Q: What does r2SCAN-D4//ωB97X-D3(BJ) give for an intermediate in the insertion reaction NiCl$_2$ + SiF$_2$ → Ni(SiClF$_2$)Cl in the gas phase (total spin 1, having the pre-existing bonds as well as the new ones) (remark: not checked against measurements)?
A: The enthalpy relative to the separated reactants at 298 K is -126.1 kJ mol⁻¹.

Q: What does binary-encounter-Bethe (BEB) theory on G0W0 levels//ωB97X-D3(BJ) give for gaseous CCl2Br2 (name: dibromodichloromethane) (remark: not checked against measurements)?
A: The total electron-impact ionization cross section Q$_{ion}$(100 eV) is 15.9 Å², the total electron-impact ionization cross section Q$_{ion}$(200 eV) is 12.1 Å², the total electron-impact ionization cross section Q$_{ion}$(500 eV) is 6.86 Å² and the total electron-impact ionization cross section Q$_{ion}$(1000 eV) is 4.09 Å².

Task: estimate the r2SCAN with HSE06 band edges result for Mo$_\text{i}$ in sphalerite (zinc sulfide) (remark: a lower state may be missing; less sure for a partly filled d or f shell; an unsure finite-size correction; the host's gap may be too narrow).
Answer: charge-state transition level (+3/+2) referenced to the VBM 0.87 eV and charge-state transition level (+3/+2) under the CBM 2.51 eV

Q: What does rev-vdW-DF2 give for an ordered monolayer of the amine C18H39N (R-NH2 → RNH2*, R = octadecyl) on clean wurtzite ZnO(10-10) (3.98 molecules per square nanometre, with 2 in the computational cell)?
A: The count of tail torsion angles in the gauche state is 0 per cell, the mean number of adsorbate–substrate bonds is 1 per molecule and the avg. bond length, adsorbate N to substrate Zn is 2.08 angstrom.

Q: What does DD-PBE0 on HSE06 geometries give for the Ge$_\text{La}$–Si$_\text{La}$ center in hexagonal lanthanum oxide (space group P-3m1) (charge +1, spin 1/2, about C1 symmetry, nucleus: Si with 4 O at 1.64 to 1.67 Å and 2 La at 3.24 to 3.25 Å, part of the defect, 3.73 Å from the atom with the most spin) (remark: this charge is never the stable one; the isotropic part lacks core polarization)?
A: The isotropic ²⁹Si hyperfine parameter A$_{iso}$ is -0.36 MHz and the anisotropic part b of the silicon-29 hyperfine interaction (where A∥ = a + 2b) is -0.36 MHz.

Task: estimate the r2SCAN+rVV10 on rev-vdW-DF2 geometries result for an ordered monolayer of the alcohol C18H38O (R-OH → RO* + ½ H2, R = octadecyl) on bare (111)-oriented gold surface (remark: not checked against measurements; without the herringbone reconstruction; a small difference, which magnifies errors).
Answer: reaction energy per additional molecule as coverage goes from 3.92 to 4.58 nm⁻² (negative if favourable) -0.8 eV and reaction energy per additional molecule as coverage goes from 4.58 to 5.49 nm⁻² (negative if favourable) -0.6 eV

Q: What does r2SCAN molecular dynamics give for the In primary knock-on atom (PKA) in ordered In$_{0.5}$Ga$_{0.5}$As (CuAu-type ordered zincblende, As_4 first-neighbour shell, 144 atoms, T = 0 K, direction about 3° from [100] and 56° to the closest bond, passing 1.9 Å from the As atom 4.5 Å ahead, one MD run with a 18.8 eV recoil)?
A: The minimum Ga–In distance reached in the cell is 2.93 angstrom and the d$_{min}$(In–In) reached in the cell is 2.15 angstrom.

Task: estimate the GGA-PBEsol result for a lone Bi atom adsorbed on H-covered Si(100)-2×1 (two H per dimer, one on each Si atom) (remark: the same calculation in r2SCAN+rVV10 missed its lab check on metal adatoms).
Answer: E$_{ad}$, free-atom reference (negative for exothermic adsorption) -1.934 eV

Q: What does r²SCAN give for chlorine grain boundary diffusion in fcc rhodium at the Σ9 (114)[1-10] symmetric tilt GB (remark: this method missed its lab check)?
A: The diffusion activation energy along [1-10], including any defect formation is 1.76 eV and the diffusion activation energy along [22-1], including any defect formation is 2.29 eV.

Task: estimate the HSE06 at r2SCAN's lattice result for the O$_\text{F}$–V$_\text{F}$ center in α-calcium fluoride (charge state +1, C_2v symmetry).
Answer: mean separation of the defect's oxygen atom from 2 neighbouring calcium atoms 2.294 angstrom

Q: What does r²SCAN give for an additional B atom in a-Ti$_{35}$Al$_{15}$N$_{50}$ (avg. over cells, w/o ZPE) (remark: not checked against measurements; the glass itself settled at a site, which makes this unsure; the glass itself settled at a saddle, which makes this unsure; a most stable site has a host atom moved to another place, and a lower one may have been missed; a site's energy may be too low, if the glass itself settled; a cell of the glass isn't fully settled; the settled glass's own saddles weren't calculated, which makes the barrier unsure; for H in metallic glasses such barriers are mostly above the measured ones; a learned potential made the glass)?
A: The activation barrier for diffusion is 3.03 eV.

Task: estimate the r²SCAN result for an O atom (bonded to 4 Ga; 2.72 Å from the defect) at interstitial H (charge -1; as H on metal; nearest metals Ga at 1.6 Å, Ga at 2.0 Å, Ga at 2.7 Å, Ga at 2.9 Å and Ga at 2.9 Å) in amorphous Ga2O3 (remark: such values missed their lab check; a learned potential made the glass; usually not the lowest form at this charge).
Answer: ¹⁷O C_Q 2.87 MHz and asymmetry parameter of the nuclear quadrupole interaction 0.31

Q: What does r2SCAN ΔSCF give for a Zn atom (neighbours O at 1.98, 1.99 and 2.08 Å; H at 1.58 Å; nearest metal Zn at 3.00 Å; 1.58 Å from the defect) at an O vacancy holding one H (charge -1; as H on metal; the missing O was bonded to 2 In and 2 Zn; nearest metals Zn at 2.1 Å, In at 2.2 Å, In at 2.3 Å, Zn at 2.8 Å and Zn at 3.0 Å) in a-In-Zn-O (cation ratio In:Zn = 1:3) (remark: not checked against measurements; a learned potential made the glass; it may ionize in a larger cell; metals trap two of the electrons, and in HSE06 such forms are almost never as stable as charge +1; without the cell's charged background, about 0.2 eV higher per unit of positive charge)?
A: The Zn 2p binding energy relative to the average for zinc in the defect-free film is 0.04 eV.

Q: What does HSE give for Mo$_\text{i}$ in wurtzite gallium nitride (space group P6$_3$mc) (charge +1, spin 1/2, about C3v symmetry, nucleus: Ga with 4 N at 1.93 to 1.96 Å, 3.85 Å from the atom with the most spin, mean of 3 alike) (remark: the isotropic part lacks core polarization)?
A: The principal value of A(⁶⁹Ga) closest to zero is 18.8 MHz, the intermediate-magnitude principal value of the ⁶⁹Ga hyperfine tensor is 19.4 MHz and the largest-magnitude principal value of the ⁶⁹Ga hyperfine tensor is 22.4 MHz.

Task: estimate the r2SCAN with HSE06 band edges + a polaron self-interaction correction result for Pd$_\text{i}$ in tetragonal barium titanate (remark: the perfect host is probably unstable at 0 K; a lower state may be missing; such peaks were too low in GaN).
Answer: vertical emission energy for radiative hole capture by the +1 state 1.69 eV

Task: estimate the HSE result for the Mg$_\text{Al}$–V$_\text{Al}$ center in 2H-aluminum nitride (charge -1, spin 3/2, about Cs symmetry, nucleus: N with 3 Al at 1.84 Å, 3.23 Å from the atom with the most spin).
Answer: nitrogen-14 hyperfine interaction tensor eigenvalue closest to zero 3.88 MHz, principal component of A(¹⁴N) with the second-largest magnitude 3.98 MHz, principal ¹⁴N hyperfine coupling constant of largest magnitude 20.3 MHz and core-polarization correction to the ¹⁴N Fermi-contact hyperfine coupling -5.69 MHz